DFT-r2SCAN predicts that 21H-carborundum has a static dielectric constant κ of 9.9. Experiment gives SiC (3C and 6H) a static permittivity of 9.7.

DFT-PBEsol gives InGa2Al3P6 (R3) a static dielectric constant κ of 11.8.

DFT-PBEsol predicts that Ba₃SrGe₂O₆ (P3̄m1) has a static dielectric constant κ of 34.0.

DFT-r2SCAN predicts that lanthanum monosilicate (C2/c) (-3% biaxial strain in the (001) plane) has a static dielectric constant κ of 16.9.

DFT-PBEsol gives caesium silver bismuth chloride double perovskite (Fm3̄m) a static dielectric constant κ of 13.1.

GAM gives Au₂AlGaO₄ (R3̄m) a static dielectric constant κ of 12.2.

DFT-PBEsol predicts that Be₂CuInTe₄ (I4̄2m) (remark: doubtful) has a static dielectric constant κ of 11.8.

DFT-PBEsol predicts that CdCu₂I₄ (I4̄2m) (remark: doubtful) has a static dielectric constant κ of 7.6.

DFT-PBEsol gives KH2PO3Se (Cm) a static dielectric constant κ of 6.9.

DFT-PBEsol gives MgHgCdS₃ (P3m1) (remark: doubtful) a static dielectric constant κ of 12.0.

DFT-PBEsol gives TlTaF₆ (R3̄) a static dielectric constant κ of 6.3.

DFT-PBEsol gives K₂TaNbO₆ (Cm) (+2% uniaxial strain along [001]) a static dielectric constant κ of 74.7. Measurements on KTa0.50Nb0.50O3 (alloy) find a static permittivity of 290 (at 12.5 GHz, 350 nm film on R-plane sapphire, resonant cavity).